| Compound | System | Method | Remark | Result |
|---|---|---|---|---|
| (0001) face of AlN with NH₂ on three quarters of the surface aluminum atoms and NH₃ on the remainder, after MoOF₄ converts one N-H* site to N-MoOF₃* with loss of HF | H2 adsorbed, A = 1.00 nm² per cell | r2SCAN+rVV10 | the polar slab has an unscreened field; the precursor's own reaction is doubtful; the reference surface relaxed to a lower form | minimum H(molecule)–Mo(surface) distance 2.78 angstrom; net Bader charge on the adsorbed molecule 0.01 e |
| clean Cu(111) surface | reaction [C6H6N]* + HfCp(OMe)3 → OMe* + [C6H6N]Hf(C5H5)(OMe)2 (HfCp(OMe)3 = (cyclopentadienyl)trimethoxohafnium) at a full inhibitor layer of aniline (bound by aniline → C6H6N* + ½ H2; 5.4 per nm²), lateral cell area 1.48 nm², under 10 Pa of gas | transition-state theory on r2SCAN+rVV10 | not checked against measurements; a surface atom is drawn up, over an unknown barrier; no saddle was found; the products lie above the transition state; with estimated vibrations | lg(r_net / s⁻¹) per site, competing pathways excluded, T = 150 °C -25.3; lg(r_net / s⁻¹) per site, competing pathways excluded, T = 250 °C -19.8; lg(r_net / s⁻¹) per site, competing pathways excluded, T = 350 °C -16.0 |
| bare W(110) | reaction [C7H5O2]* + MoCl5 → Cl* + [C7H5O2]MoCl4* at a full inhibitor layer of benzoic acid (bound by PhCOOH → C7H5O2* + ½ H2; 2.0 per nm²), 1.48 nm² cell, gas at 10 Pa | transition-state theory on r2SCAN+rVV10 | not checked against measurements; from a constrained structure, not a true saddle; with estimated vibrations | Arrhenius Ea of the reaction from the adsorbed state at 400 °C 0.74 eV; log₁₀ of the Arrhenius prefactor for the surface reaction starting from the adsorbed state, in s⁻¹, at 400 °C 13.2; log10 of the forward rate constant from the adsorbed state (s⁻¹) at 400 °C 7.6; base-10 logarithm of the reverse rate coefficient in s⁻¹ at 400 °C 8.3; log10 of the forward rate per site in s⁻¹ at 400 °C, ignoring the reverse reaction 4.1 |
| clean (100) surface of TiN | MoO2Cl2 adsorbed on a full inhibitor layer of CF3C2H4SH (bound by CF3C2H4SH → C3H4SF3* + ½ H2; 5.6 per nm²), less one molecule per cell,, A = 1.78 nm² per cell | r2SCAN+rVV10 | the adsorbed precursor has a lower state, perhaps behind a barrier | net Bader charge on the adsorbed molecule 0.02 e |
| amorphous MoO₃ with an OH density of 4.1 nm⁻², as a model of native Mo oxide | reaction O-[C4H12NSi]* + Ru(EtCp)2 → O-Ru(EtCp)* + [C4H12NSi]EtCp (Ru(EtCp)2 = bis(ethylcyclopentadienyl)ruthenium) at a full inhibitor layer of bis(dimethylamino)dimethylsilane (bound by SiMe2(NMe2)2 + H* → SiC4H12N* + C2H7N; 2.0 per nm²), less one molecule per cell,, A = 1.46 nm² per cell | optB88-vdW//r2SCAN+rVV10 | not checked against measurements; from a constrained structure, not a true saddle; its electronic state is in doubt; one patch of a glass that a learned potential made | transition-state energy relative to the separated reactants 2.12 eV |
| Cl/Si₀.₅Ge₀.₅(100)-(2×1) (two Cl per dimer, one on each atom) | SiCl4 adsorbed, A = 1.22 nm² per cell | optB88-vdW//r2SCAN+rVV10 | not checked against measurements; one random arrangement of the alloy | adsorption energy of the intact molecule, negative when bound -0.38 eV |
| clean Pt(111) surface | reaction Hf(OiPr)4 → C12H27HfO4* + H* (by C-H scission; Hf(OiPr)4 = tetraisopropoxohafnium), lateral cell area 1.67 nm², under 10 Pa of gas | transition-state theory on r2SCAN+rVV10 | this method missed its lab check on sticking probabilities; its electronic state is in doubt | Arrhenius Ea of the reaction from the adsorbed state at 250 °C 0.32 eV; log₁₀ of the Arrhenius prefactor for the surface reaction starting from the adsorbed state, in s⁻¹, at 250 °C 14.0; log10 of the forward rate constant from the adsorbed state (s⁻¹) at 250 °C 10.9; base-10 logarithm of the reverse rate coefficient in s⁻¹ at 250 °C 6.2; decadic logarithm of the reaction probability per incident molecule at 250 °C 0.0 |
| non-crystalline SiO₂ with 4.1 surface OH groups per square nanometer | reaction O-H* + Ru(EtCp)(NC4H4) → O-Ru(NC4H4)* + EtCpH (Ru(EtCp)(NC4H4) = (ethylcyclopentadienyl)(pyrrolyl)ruthenium), lateral cell area 1.45 nm², under 10 Pa of gas | transition-state theory on optB88-vdW//r2SCAN+rVV10 | r2SCAN+rVV10 missed its lab check on sticking probabilities; a lower path may exist; an upper limit; one patch of a glass that a learned potential made; the adsorbed and transition states count from slightly different forms of the surface; the reference surface relaxed to a lower form; the slab has a lower form | lg(r_net / s⁻¹) per site, competing pathways excluded, T = 150 °C -17.7; lg(r_net / s⁻¹) per site, competing pathways excluded, T = 250 °C -10.9; lg(r_net / s⁻¹) per site, competing pathways excluded, T = 350 °C -7.2; lg(r_net / s⁻¹) per site, competing pathways excluded, T = 450 °C -5.6 |
| Co(0001) slab carrying a complete H adlayer in the fcc hollows | reaction Ru(EtCp)2 → C14H17Ru* + H* (by C-H scission; Ru(EtCp)2 = bis(ethylcyclopentadienyl)ruthenium), A = 0.84 nm² per cell | rev-vdW-DF2//r2SCAN+rVV10 | not checked against measurements | ΔEr for forming the adsorbed products from the non-interacting reactants 1.09 eV |
| hydroxylated monoclinic ZrO2(-111), with 4.5 bridging OH per nm², carrying the product of O-H* + MoO2(acac)2 → O-MoO2(acac)* + Hacac | reaction MoO2(acac)* + H2 → (MoO2(acac)·H2)* (with its H-H bond parted), lateral cell area 1.33 nm², under 10 Pa of gas | transition-state theory on r2SCAN+rVV10 | not checked against measurements; a lower path may exist; its electronic state is in doubt; the product can fall back, so it assumes a further step that takes 1 s; with estimated vibrations | lg(r_net / s⁻¹) per site, competing pathways excluded, T = 150 °C -17.7; lg(r_net / s⁻¹) per site, competing pathways excluded, T = 250 °C -13.8; lg(r_net / s⁻¹) per site, competing pathways excluded, T = 350 °C -12.4; lg(r_net / s⁻¹) per site, competing pathways excluded, T = 450 °C -12.2 |
| clean Ru(0001) surface | reaction C6H5S* + H2O → PhSH + OH* at a full inhibitor layer of benzenethiol (bound by PhSH → C6H5S* + ½ H2; 1.9 per nm²), A = 1.57 nm² per cell | rev-vdW-DF2//r2SCAN+rVV10 | r2SCAN+rVV10 missed its lab check on layers' densities and losses | Ea from the adsorbed state 1.04 eV; transition-state energy relative to the separated reactants 0.71 eV; ΔEr for forming the adsorbed products from the non-interacting reactants 0.70 eV; reaction energy from the separated reactants to the separated products 3.53 eV; overall reaction energy, separated reactants to separated products (annealed surface) 3.42 eV; by-product desorption energy 2.83 eV |
| amorphous HfO2 with 6.7 OH per nm² | reaction MoOCl4 → MoOCl3* + Cl*, 1.19 nm² cell | rev-vdW-DF2//r2SCAN+rVV10 | r2SCAN+rVV10 missed its lab check on barriers; a lower path may exist; a proton moves first, over the path's highest saddle; one patch of a glass that a learned potential made; other bonds change too | transition-state energy (relative to the separated reactants, after a proton's move) -1.41 eV |
| wz-CoO(0001) with 5.7 bridging OH nm⁻², as a model of the native oxide on cobalt | reaction Ru(tmm)(CO)3 → C7H5O3Ru* + H* (by C-H scission, and then H2O leaves to the gas; Ru(tmm)(CO)3 = tricarbonyl(trimethylenemethane)ruthenium) at a full inhibitor layer of ethanol (bound by EtOH + OH* → C2H5O* + H2O; 5.7 per nm²), less one molecule per cell,, lateral cell area 1.40 nm², under 10 Pa of gas | transition-state theory on r2SCAN+rVV10 | not checked against measurements; from a constrained structure, not a true saddle; other bonds change too; the inhibitors move aside, over an unknown barrier; with estimated vibrations | base-10 logarithm of the reverse rate coefficient in s⁻¹ at 250 °C 3.6 |
| clean distorted cubic-phase TaN(100) | reaction Mo(cht)(CO)3 → C10H7MoO3* + H* (by C-H scission, on the surface's metal atoms; Mo(cht)(CO)3 = tricarbonyl(cycloheptatriene)molybdenum), A = 1.54 nm² per cell | RPBE//r2SCAN+rVV10 | not checked against measurements; its electronic state is in doubt; the ideal slab's distortion is peculiar to this cell | ΔEr for forming the adsorbed products from the non-interacting reactants -0.85 eV |
| hexagonal La₂O₃(0001) surface with a hydroxyl density of 10.0 OH/nm² | MoO2Cl2 adsorbed on a full inhibitor layer of aniline (bound by aniline + OH* → C6H6N* + H2O; 3.3 per nm²), less one molecule per cell,, lateral cell area 1.20 nm², under 10 Pa of gas | transition-state theory on rev-vdW-DF2//r2SCAN+rVV10 | not checked against measurements; the slab has a lower form; the surface has many forms, and lower ones may exist; with estimated vibrations | log10 θeq of the intact molecule at 400 °C, neglecting reactions -5.0 |
| amorphous Si3N4 with 4.3 NH2 and 4.3 NH per nm² | HfCl4 adsorbed on a full inhibitor layer of phenol (bound by phenol → C6H5O* + H*; 1.7 per nm²), less one molecule per cell,, 1.16 nm² cell | r2SCAN+rVV10 | not checked against measurements; one patch of a glass that a learned potential made; the slab has a lower form | adsorption energy of the intact molecule, negative when bound -2.00 eV |
| model native oxide of Cu: Cu₂O(100), bridging OH coverage 5.6 per nm² | bis(ethylcyclopentadienyl)ruthenium adsorbed on a full inhibitor layer of 3-hexyne (bound by hexyne + H* → C6H11*; 2.8 per nm²), A = 1.43 nm² per cell | r2SCAN+rVV10 | not checked against measurements | adsorption energy of the intact molecule, negative when bound -0.77 eV |
| disordered RuO2 layer on Ru(0001), with 3.8 OH per nm² (a model of ruthenium's native oxide) | reaction [C4H9S]* + Ru(EtCp)2 → EtCp* + [C4H9S]Ru(EtCp) (Ru(EtCp)2 = bis(ethylcyclopentadienyl)ruthenium) at a full inhibitor layer of butanethiol (bound by BuSH + OH* → C4H9S* + H2O; 3.8 per nm²), less one molecule per cell,, 1.57 nm² cell, gas at 10 Pa | transition-state theory on r2SCAN+rVV10 | not checked against measurements; from a constrained structure, not a true saddle; one patch of a glass that a learned potential made; the reference layer relaxed to a lower form; with estimated vibrations | Arrhenius Ea of the reaction from the adsorbed state at 250 °C 2.91 eV; log₁₀ of the Arrhenius prefactor for the surface reaction starting from the adsorbed state, in s⁻¹, at 250 °C 13.5; log10 of the forward rate constant from the adsorbed state (s⁻¹) at 250 °C -14.5 |
| GaN(0001) with 75% of the surface Ga atoms bearing OH and 25% bearing H₂O | reaction Mo(CO)6 → Mo(CO)5* + CO, A = 1.05 nm² per cell | HSE06-D3(BJ)//r2SCAN+rVV10 | r2SCAN+rVV10 missed its lab check on barriers; the polar slab has an unscreened field; the slab has a lower form | Ea from the adsorbed state 1.38 eV; transition-state energy relative to the separated reactants 0.91 eV |
| Al₂O₃ (amorphous, 7.2 surface F per nm²) | reaction F* + HfCl4 → Cl* + HfFCl3 at a full inhibitor layer of aniline (bound by aniline → aniline*; 0.9 per nm²), A = 1.11 nm² per cell | r2SCAN+rVV10 | not checked against measurements; one patch of a glass that a learned potential made; the slab has a lower form | transition-state energy relative to the separated reactants -1.21 eV; Ea from the adsorbed state 0.23 eV; change in transition-state energy on inhibition, inhibited minus uninhibited, most favourable site on each surface -0.48 eV; reaction energy from the separated reactants to the separated products 0.01 eV |
| clean (001) surface of C54-TiSi₂ | reaction Hf(NMe2)4 → C8H23HfN4* + H* (by C-H scission; Hf(NMe2)4 = tetrakis(dimethylamido)hafnium) at a full inhibitor layer of aniline (bound by aniline → C6H6N* + H*; 4.5 per nm²), lateral cell area 1.57 nm², under 10 Pa of gas | transition-state theory on rev-vdW-DF2//r2SCAN+rVV10 | not checked against measurements; a higher saddle may lie on the way; assumes that the H is carried off; the inhibitors move aside, over an unknown barrier; the slab has a lower form; with estimated vibrations | lg(r_net / s⁻¹) per site, competing pathways excluded, T = 150 °C -34.2; lg(r_net / s⁻¹) per site, competing pathways excluded, T = 250 °C -29.0; lg(r_net / s⁻¹) per site, competing pathways excluded, T = 350 °C -25.5 |